With DFT-r2SCAN, we obtain for an H atom (of a hydroxyl; nearest O at 0.984 and 1.99 Å; its O has Ga at 2.05 Å (which has 5 O), Zn at 2.12 Å (5 O), In at 2.22 Å (5 O)) at interstitial H (charge +1; as a hydroxyl; nearest metals Zn at 2.6 Å, Ga at 2.7 Å, Zn at 2.8 Å, Zn at 2.8 Å and In at 2.9 Å) in non-crystalline In–Ga–Zn oxide with [In]:[Ga]:[Zn] = 5:1:6 (remark: such values missed their lab check, which had only other elements; a learned potential made the glass) a quadrupole coupling C_Q of ²H of 0.241 MHz and a field-gradient asymmetry η of 0.03. Calculations on a Zr vacancy (V<sub>Zr</sub>) in baddeleyite (ZrO<sub>2</sub>) (charge -3, spin 1/2, about C1 symmetry, nucleus: Zr with 7 O at 1.96 to 2.32 Å, 4.68 Å from the atom with the most spin) with DFT-HSE06 (remark: this charge is never the stable one; the isotropic part is numerically unsure by about 3 MHz; the isotropic part lacks core polarization) yield a principal ⁹¹Zr hyperfine value (smallest in size) of -1.16 MHz, a principal ⁹¹Zr hyperfine value (middle in size) of -1.20 MHz and a principal ⁹¹Zr hyperfine value (largest in size) of -2.15 MHz. With DFT-r2SCAN, we obtain for an O atom (bonded to 3 Ga and 1 Zn; 2.86 Å from the defect) at an O vacancy (charge 0; the missing O was bonded to 2 In and 1 Ga; nearest metals In at 1.7 Å, In at 1.8 Å, Ga at 2.2 Å, Ga at 2.9 Å and In at 3.4 Å) in low-density amorphous structure of InGaZnO<sub>4</sub> at 5.24 grams per cubic centimetre (remark: such values missed their lab check; a learned potential made the glass) a quadrupole coupling C_Q of ¹⁷O of -2.63 MHz and a field-gradient asymmetry η of 0.76. Calculations on an isolated pair of neutral Sc and Bi atoms (lowest electronic state found, spin-unrestricted) with scalar-relativistic r2SCAN (remark: spin-contaminated, so the true ground state's may differ) yield a net number of unpaired spins (1.8 Å apart) of 0.00. With transition-state theory on rev-vdW-DF2//r2SCAN+rVV10, we obtain for the reaction [C7H5O]* + HfCl4 → Cl* + [C7H5O]HfCl3* at a full inhibitor layer of benzaldehyde (bound by benzaldehyde → C7H5O* + ½ H2; 2.5 per nm²) on clean (0001) surface of ruthenium (supercell area 1.57 nm², p<sub>gas</sub> = 10 Pa) (remark: not checked against measurements; an unconfirmed saddle; with estimated vibrations) a Arrhenius activation energy of the reaction from the adsorbed state (250 °C) of 1.14 eV, a log10 of the rate constant of the reaction from the adsorbed state in s⁻¹ (250 °C) of 2.2, a log10 of the reverse rate constant in s⁻¹ (250 °C) of 2.1 and a log10 of the forward rate per site in s⁻¹, ignoring the reverse reaction (250 °C) of -2.0. With HSE06 + Boltzmann transport with a constant relaxation time, we obtain for beta-TiCu<sub>3</sub> (crystal structure from r2SCAN, cell edges a, c, b in order of increasing length) (remark: the same calculation in r2SCAN missed its lab check on Hall coefficients for a constant mean free path; the mean Hall coefficient's sign depends on the scattering that is assumed; so anisotropic that a polycrystal's value can lie far from the mean) an ordinary weak-field Hall coefficient at 295 K (negative if electron-like) (field along a) of -1.25 ×10⁻¹⁰ m³/C, an ordinary weak-field Hall coefficient at 295 K (negative if electron-like) (field along b) of -0.589 ×10⁻¹⁰ m³/C, an ordinary weak-field Hall coefficient at 295 K (negative if electron-like) (field along c) of 0.142 ×10⁻¹⁰ m³/C and an ordinary weak-field Hall coefficient at 295 K (negative if electron-like) (averaged over directions) of -0.568 ×10⁻¹⁰ m³/C. With r2SCAN+rVV10, we obtain for the perovskite phase of BaSnO<sub>3</sub> (stress-free, space group Pm-3m, pseudocubic axes a ≤ b ≤ c) (remark: this method missed its lab check) a soft-mode frequency along a of 135 cm-1, a soft-mode frequency along b of 135 cm-1, a soft-mode frequency along c of 136 cm-1, a soft-mode share of the ionic permittivity along a of 0.33, a soft-mode share of the ionic permittivity along b of 0.33 and a soft-mode share of the ionic permittivity along c of 0.34. Calculations on As in place of one Si atom 4.5 Å below the Si-terminated CoSi2(111) surface with rev-vdW-DF2 yield a height of As above the clean surface's top atoms of -4.53 Å, a displacement of As from the lattice site of 0.01 Å, a distance from As to the nearest Co of 2.32 Å, a distance from As to the nearest Si of 2.73 Å, a Bader charge of As of -0.12 e and a largest displacement of a host atom of 0.08 Å. Calculations on SiH4 adsorbed on fluorinated anatase TiO2(101), with 5.2 terminal F and 5.2 bridging F per nm² (coverage 0.86 per nm², intact) with HSE06-D3//r2SCAN+rVV10 (remark: not checked against measurements) yield an adsorption energy (negative if bound) of -0.26 eV. With transition-state theory on PBEsol, we obtain for a single Rh adatom at a B step (with a triangular microfacet), with Cu in every second site of its edge, of Rh(111) (remark: the same calculation in r2SCAN+rVV10 missed its lab check on barriers; the adatom is metastable, as it's lower once it enters or rearranges the surface; the added element's arrangement is assumed) a rate per path of descending the step by a hop (25 °C) of 8.5e-06 s⁻¹, a rate per path of descending the step by a hop (100 °C) of 0.026 s⁻¹, a rate per path of descending the step by a hop (250 °C) of 240 s⁻¹ and a rate per path of descending the step by a hop (400 °C) of 39000 s⁻¹. Calculations on the reaction Hf* + 4 F* + HNMe2(g) → Hf vacancy + HfF3(NMe2)(g) + HF(g) at a top Hf atom (originally bonded to 6 F) on HfF4(100) (1.52 nm² cell) with RPBE//r2SCAN+rVV10 (remark: r2SCAN+rVV10 missed its lab check on which materials etch) yield an overall reaction energy per atom removed of 1.98 eV. With r2SCAN with HSE06 band edges, we obtain for Ni on Si's site in diamond cubic Si (Fd-3m) (remark: this method missed its lab check on levels) a zero phonon line (hole capture at charge -1) of 0.73 eV. Calculations on Sn on W's site next to a vacancy of W in W (Im-3m) (in the lowest form on its migration path) with DFT-r2SCAN (remark: the same calculation in PBEsol missed its lab check) yield a relaxation volume of -2.2 Å³. Calculations on CH<sub>2</sub>/Mo(111) with r2SCAN+rVV10//rev-vdW-DF2 (remark: the same calculation in rev-vdW-DF2 missed its lab check) yield a formation energy (against CH4(g) and H2(g)) of 0.52 eV. With rev-vdW-DF2 on r2SCAN+rVV10 geometries, we obtain for the reaction Si-CH3 + H2O → Si-OH + CH4 of one molecule with one Si-CH3 bond in hydrogenated amorphous silicon-carbon alloy (a-SiC:H) with 42 at.% H (model composition Si<sub>40</sub>C<sub>44</sub>H<sub>60</sub>) (at the bond with the lowest-energy activated complex found) (remark: barely checked against measurements; the glass is a bond-switching model; probably about 0.2 eV too low, to judge by coupled cluster on molecules) an activation barrier (from the molecule's lowest state beside the bond) of 1.59 eV. Calculations on a Cl-for-As substitution (Cl<sub>As</sub>) in zinc-blende GaAs (F-43m) (lowest-energy configuration for each charge state) with DFT-HSE06 yield a change in formation energy at a hydrostatic volume change of -1.5% (charge 0) of 10 meV, a change in formation energy at a hydrostatic volume change of +1.5% (charge 0) of -18 meV, a change in formation energy at -2% biaxial strain in the (001) plane in the most favourable orientation (charge 0) of -294 meV, a change in formation energy at -1% strain under uniaxial stress along [110] in the most favourable orientation (charge 0) of -124 meV and a change in formation energy at +1% strain under uniaxial stress along [110] in the most favourable orientation (charge 0) of -45 meV. With rev-vdW-DF2, we obtain for Ta(CH<sub>2</sub>)(CH<sub>3</sub>)<sub>2</sub>Cl<sub>2</sub>* → Ta(CH<sub>3</sub>)<sub>2</sub>Cl<sub>2</sub>* + CH<sub>2</sub>* on Si-terminated TaSi<sub>2</sub>(10-12) (remark: this method puts whole depositions too far uphill; the surface itself rearranges) a reaction energy (each species adsorbed separately) of -0.14 eV. Calculations on the H-Cl pair (H<sub>i</sub>–Cl<sub>C</sub>) in 4H-SiC (4H polytype, charge +2, Cs symmetry, local vibrational mode: the 2nd highest of 3, a bend or wag of H across its bond to Si) with HSE06 at r2SCAN's lattice (remark: the structure may be metastable in r2SCAN) yield a harmonic wavenumber of 1415 cm-1. Calculations on antipolar o-HfO<sub>2</sub> (Pbca) containing 3.12% Y and 3.12% Gd on a cation basis plus compensating V_O on 1.56% of the O sublattice (fully relaxed, single Hf<sub>30</sub>YGdO<sub>63</sub> SQS) with HSE06 on r2SCAN+rVV10 geometries (remark: not checked against measurements) yield an energy relative to the polar Pca21 phase of -8.6 meV per formula unit. Calculations on the Sr-C pair (Sr<sub>Hf</sub>–C<sub>O</sub>) in monoclinic hafnium zirconium oxide HfZrO<sub>4</sub> (Pc) (polar orthorhombic phase, Hf and Zr in alternate (001) planes, charge +4, at a 3-fold site of O, C1 symmetry, atom: the defect's C, with 3 O, 1 Sr, 1 Hf and 1 Zr as neighbours) with DFT-r2SCAN (remark: the structure changed as it relaxed) yield an on-site force constant (stiffest axis, with all other atoms held) of 79.1 eV/Å², an on-site force constant (middle axis, with all other atoms held) of 68.9 eV/Å² and an on-site force constant (softest axis, with all other atoms held) of 26.1 eV/Å². Calculations on (Y, Nb)-codoped t-ZrO<sub>2</sub> (P42/nmc) with dopants on 6.25% and 6.25% of cation sites, respectively (in-plane lattice fixed to the polar phase's (001) plane at 0% biaxial strain, most stable orientation of this phase, one Zr<sub>28</sub>Y<sub>2</sub>Nb<sub>2</sub>O<sub>64</sub> special quasirandom structure) with r2SCAN+rVV10 (remark: not checked against measurements) yield a shortest edge of the pseudocubic cell of 5.069 Å, a middle edge of the pseudocubic cell of 5.088 Å and a longest edge of the pseudocubic cell of 5.276 Å. Calculations on a native Si interstitial (Si<sub>i</sub>) in beta-Si<sub>3</sub>N<sub>4</sub> (charge +1, spin 1/2, about S6 symmetry, nucleus: N with 3 Si at 1.75 to 1.77 Å, 2.52 Å from the atom with the most spin, mean of 6 alike) with r2SCAN on HSE06 geometries yield a quadrupole coupling eQVzz/h of ¹⁴N of -1.74 MHz and a net spin on the atom (in its Voronoi cell) of 0.024 electrons. With DFT-HSE06, we obtain for Mg on Hf's site in monoclinic HfO2 (P21/c) (net spin 0 μB at charge 0 and 1 μB at charge -1) (remark: one charge is never the lowest (negative U)) a transition level above valence band (0/-1) of 1.63 eV and a transition level below conduction band (0/-1) of 4.09 eV. Calculations on a Pt atom (bonded to 9 Pt at 2.69 to 3.02 Å and 2 Hf at 3.13 to 3.29 Å; 0.3 Å outside the electrode's outer plane) in a stack of monoclinic HfO2(010) between Pt(111) electrodes with LAK ΔSCF on r2SCAN geometries (remark: atoms' shifts narrowly missed their lab check; one small model of the interface) yield a core-level Pt 4f binding-energy shift (relative to the mean line inside the electrode) of -0.09 eV.